{"formula": "Ru", "sg": "P63/mmc", "case": "randomly distributed substitutional As on Ru sites, N_defects/N_sites = 3.1/100", "xc": "PBEsol", "typical dNN(As–As) [Å]": 3.78, "typical distance d(As–Ru) to the closest Ru atom [Å]": 2.62, "typical dNN(Ru–Ru) [Å]": 2.61}